We ran RPBE on rescaled r2SCAN geometries on a free-standing 0.47 nm diameter [111] nanowire of Au (Fm-3m) (7 atoms per repeat, 300 K, current along the wire) (remark: not checked against measurements; very sensitive to the Fermi level) and found that its Sharvin conductance at a Fermi-level offset of -0.2 eV is 1.61 G₀, its Sharvin conductance at a Fermi-level offset of -0.1 eV is 1.99 G₀, its Sharvin conductance at a Fermi-level offset of +0.1 eV is 0.693 G₀ and its Sharvin conductance at a Fermi-level offset of +0.2 eV is 0.209 G₀.

When formation of the F⁺ fragment ion from gaseous SiHFCl₂⁺ by neutral loss of SiHCl₂ is calculated with ωB97M-V//ωB97X-D3(BJ) (remark: not checked against measurements), the dissociation energy D_0 is 12.55 eV.

When the etch step (*NH)2(*O)Si(OH) + HCl(g) → (*NH)(*O)SiCl(OH) + *NH2 (HCl breaking the Si-N back bond) on amorphous Si₂N₂O with surface concentrations [NH₂] = 1.7 nm⁻², [OH] = 3.4 nm⁻² and [NH] = 3.4 nm⁻² (1.18 nm² slab cell, reaction at the Si with starting bonds of 1.62 and 1.66 Å to O and 1.70 and 1.73 Å to N, of which the 1.73 Å one is cleaved) is calculated with r2SCAN+rVV10 (remark: not checked against measurements; its edge-sharing tetrahedra may be unusually reactive; one patch of a glass that a learned potential made; one site of one small amorphous model; the surface is metastable, as it has a lower form), the relative energy of the product (separated reactants = 0) is -0.64 eV.

We ran rev-vdW-DF2 + harmonic transition-state theory on outward diffusion of C at the Rh(111) surface (1.8 C atoms/nm², from its most stable site up to 2.15 Å deep to that on the surface) and found that its log10 k (k in s⁻¹) at 200 °C is 3.8, its log10 k (k in s⁻¹) at 300 °C is 5.4 and its log10 k (k in s⁻¹) at 400 °C is 6.5.

We ran r2SCAN+rVV10 on an MFM capacitor of tetragonal (P4mm) KNbO₃ (001) with its TiC(001) top and bottom electrodes shorted (16 cation planes thick, ending in NbO2 below and KO above, rock-salt TiC strained to fit the film, abrupt single-domain model, polarized away from the top interface) (remark: not checked against measurements) and found that its mean out-of-plane polar shift between the cation and anion sublattices in the bulk is 0.14 Å.

We ran r2SCAN with semicore states on an O atom (bonded to 2 In and 1 Ga at 1.83 to 2.18 Å) in melt-quenched amorphous InGaZnO₄ (quench rate 3 K/ps) (no defects, quench #3) (remark: such values missed their lab check; a learned potential made the glass) and found that its nuclear quadrupole coupling constant C_Q of ¹⁷O is 4.58 MHz.

When an O atom (bonded to 2 Ga; to 3 Ga and 1 Zn without the defect; 3.93 Å from the defect) at an O vacancy (charge +2; the missing O was bonded to 3 Ga; nearest metals Ga at 2.0 Å, Ga at 2.1 Å, Ga at 2.2 Å, Zn at 2.7 Å and Zn at 3.1 Å) in non-crystalline In–Ga–Zn oxide with [In]:[Ga]:[Zn] = 1:2:1 is calculated with LAK on r2SCAN geometries (remark: such values missed their lab check; a learned potential made the glass), the nuclear quadrupole coupling constant C_Q of ¹⁷O is -3.92 MHz.

When TiO₂ anatase ((001) film clamped to the lattice of SrVO3, space group I41/amd, the ideal anatase cell's axes a ≤ b, single domain at 0 K and fixed strain) is calculated with DFT-PBEsol (remark: the same calculation in r2SCAN+rVV10 missed its lab check), the isotropic average of the static dielectric tensor is 67.7, the out-of-plane ε(0) is 29.0, the static dielectric tensor component ε_aa is 87.0, the static permittivity in the b direction is 87.0 and the c-axis static κ is 29.0.

When the gas-phase dissociative electron attachment e⁻ + tBu → CMe2⁻ + CH3 (parent molecule: tert-butyl radical) is calculated with B2GP-PLYP-D3(BJ)//ωB97X-D3(BJ) (remark: not checked against measurements), the thermochemical threshold at 0 K is 3.72 eV.

When a vacant O site in hexagonal La₂O₃ (P3̄m1) (charge -1, spin 1/2, on the O site with 6 La at a mean 2.73 Å, about C3v symmetry, nucleus: La with 6 O at 2.37 to 2.85 Å, 3.72 Å from the atom with the most spin, mean of 3 alike) is calculated with DFT-HSE06 (remark: hardly checked against measurements for such a metal; this charge is never the stable one; the defect's images may have set the spin's place; the orbital term is left out, and may be large; the isotropic part lacks core polarization), the ¹³⁹La A-tensor principal component (smallest in magnitude) is 5.14 MHz, the intermediate-magnitude principal value of the ¹³⁹La hyperfine tensor is 8.85 MHz and the lanthanum-139 principal hyperfine constant A_zz (largest in magnitude) is 25.0 MHz.

We ran r2SCAN with HSE06 band edges on Br incorporated on the O sublattice in alpha-Ga₂O₃ (chemical potentials referenced to the elemental phases) (remark: not converged with the cell's size; not checked against measurements) and found that its E_form (E_F at midgap) is 5.26 eV and its q minimizing the formation energy E_f(q) at E_F = E_g/2 above the VBM is 1 e.

We ran HSE06 (partly with r2SCAN force constants) + T-matrix and Boltzmann transport on Ni in an interstitial position in wurtzite AlN (P6₃mc) (charge state 0, orientational average) (remark: the same calculation in r2SCAN missed its lab check) and found that its k_L (300 K, defect conc. 1e17 cm⁻³) is 339 W/m-K, its lattice thermal conductivity (LTC) with 1 × 10^18 defects/cm^3 at room temperature is 330 W/m-K, its lattice thermal conductivity at room temperature for a defect concentration of 1 × 10¹⁹ cm⁻³ is 279 W/m-K, its phononic thermal conductivity at room temperature with 1 × 10²⁰ defects per cubic centimeter is 153 W/m-K and its κ_lat(300 K) at a defect concentration of 1×10²¹ cm⁻³ is 51.7 W/m-K.

We ran ωB97M-V//r2SCAN+rVV10 on fluorinated wz-ZnO(101̄0) (11.9 F/nm²) with adsorbed N₂ (adsorbed as the whole molecule, 0.75 per square nanometre) (remark: not checked against measurements; the surface is metastable, as it has a lower form) and found that its electronic adsorption energy ΔE_ads, exothermic negative is -0.18 eV.

We ran HISS on the F_O defect in a-In-Ga-Zn-O with a cation ratio of In:Ga:Zn = 1:3:6 (E_F at the CBM, chemical potentials referenced to ½F₂ and ½O₂) (remark: a learned potential made the glass; not checked against measurements; some of its traps are shallow in r2SCAN, and may ionise in a larger cell) and found that its standard deviation of the defect formation energy across sites (q = -1) is 0.45 eV.

When the aqueous conversion of [Sc(C3H2O4)(H2O)4]⁺ (octahedral, singlet, ligand bound by 2 carboxyl O) to [Sc(C3H2O4)(H2O)5]⁺ (capped trigonal prismatic, singlet, ligand bound by 2 carboxyl O) (balanced by liquid water; ligand, in any protonation state: malonate) is calculated with PBE0-D3(BJ)/SMD//B3LYP-D4 with no outer waters (remark: not checked against measurements), the standard Gibbs energy change at 25 °C is 12.0 kJ/mol.

We ran LAK on r2SCAN geometries on an O atom (bonded to 2 In and 2 Zn at 2.01 to 2.21 Å) in amorphous In-Zn-O with In:Zn = 1:1 (no defects, quench #4) (remark: such values missed their lab check; a learned potential made the glass) and found that its nuclear quadrupole coupling constant C_Q of ¹⁷O is -1.04 MHz.

When SiH₂Cl adsorbed on silicon-terminated CoSi₂(111) after deposition of 16.1 at./nm² of silicon (surface cell area 1.12 nm²) is calculated with rev-vdW-DF2, the net Bader charge of the adsorbate is 0.04 e, the work-function difference between the surface with and without the adsorbate is -0.06 eV and the largest harmonic frequency of the adsorbed species is 2164 cm-1.

We ran transition-state theory on ωB97M-V//r2SCAN+rVV10 on the reaction O-[C4H12NSi]* + Ru(EtCp)2 → O-Ru(EtCp)* + [C4H12NSi]EtCp (Ru(EtCp)2 = bis(ethylcyclopentadienyl)ruthenium) at a full inhibitor layer of bis(dimethylamino)dimethylsilane (bound by SiMe2(NMe2)2 + H* → SiC4H12N* + C2H7N; 1.8 per nm²) on a-Al₂O₃ with a surface OH coverage of 7.2 per nm² (in-plane cell area 1.11 nm², pressure of the gas 10 Pa) (remark: not checked against measurements; from a constrained structure, not a true saddle; one patch of a glass that a learned potential made; the slab has a lower form; with estimated vibrations) and found that its log10 of the surface reaction rate constant relative to the adsorbed state, k in s⁻¹, T = 250 °C is -48.2.

When the reaction N-H* + MoO2Cl2 → N-MoO2Cl* + HCl at a full inhibitor layer of pinacolborane (bound by HBpin + H* → BC6H12O2* + H2; 1.7 per nm²), less one molecule per cell, on a-Si₃N₄ with 4.3 NH₂/nm² and 4.3 NH/nm² (in-plane cell area 1.16 nm², pressure of the gas 10 Pa) is calculated with transition-state theory on HSE06-D3(BJ)//r2SCAN+rVV10 (remark: not checked against measurements; its edge-sharing tetrahedra may be unusually reactive; one patch of a glass that a learned potential made; the slab has a lower form; with estimated vibrations), the common logarithm of the net per-site reaction rate in s⁻¹ at 250 °C, competition from other reactions ignored is 0.7, the common logarithm of the net per-site reaction rate in s⁻¹ at 400 °C, competition from other reactions ignored is 2.9 and the common logarithm of the net per-site reaction rate in s⁻¹ at 550 °C, competition from other reactions ignored is 2.5.

When a parallel bilayer of HfS2 on GaS in AbbA AbC stacking (site order bottom to top, uppercase = anion, coherently strained layers) is calculated with optB86b-vdW (remark: not checked against measurements; sensitive to the choice of valence shells), the energy difference from the AbbA BcA-stacked bilayer is 67.70 meV per unit cell and the vertical separation between the closest atomic planes of neighboring layers is 3.593 Å.

When monoclinic P21/c HfO₂ with 6.25% cation-site La doping and 1.56% of O sites vacant for charge compensation (Hf₃₀La₂O₆₃ SQS supercell, one configuration, matched to the polar phase's (111) plane at -3% biaxial strain, own lowest-energy orientation) is calculated with DFT (LDA) (remark: not checked against measurements), the ⟨ε^S⟩, static relative permittivity is 18.7, the static permittivity normal to the film at fixed strain, with its long axis at about 55° to the film's normal, its twofold axis at about 55° to the film's normal and the normal within its acute angle is 19.9, the ε_∞ (mean) is 5.04, the lowest principal static κ at fixed strain is 14.5, the intermediate principal static κ at fixed strain is 19.3 and the highest principal static relative permittivity at constant strain is 22.2.

When one Ru atom on free-standing monolayer 1H-WSe2 with one Se vacancy in the upper face (at the transition state for passing through) is calculated with r2SCAN+rVV10, the h above the central plane of the sheet is -0.79 Å, the net Bader charge of Ru is -0.14 e, the Ru magnetic moment (Hirshfeld) is 0.00 μ_B, the total magnetic moment is 0 μ_B, the minimum Ru–W distance is 2.25 Å and the minimum Ru–Se distance is 2.38 Å.

We ran scalar-relativistic r2SCAN on an isolated pair of neutral Fe and Ba atoms (lowest electronic state found, positive if the Ba end is positive) and found that its dipole moment at a separation of 2.2 Å is 6.10 D.

We ran B2GP-PLYP-D3(BJ)//ωB97X-D3(BJ) on the gas-phase dissociative ionization e⁻ + OSiMe3 → SiMe3⁺ + O + 2 e⁻ (parent molecule: trimethylsiloxyl radical) (remark: not checked against measurements) and found that its thermochemical threshold at 0 K is 11.02 eV.